{"compound": "tetragonal MnAl4", "space_group": "I4/m", "method": "DFT-r2SCAN", "net magnetization [μ_B/atom]": 0.0}
{"compound": "CdGaAlS4", "space_group": "I-4", "method": "DFT-HSE06", "net magnetization [μ_B/atom]": 0.0}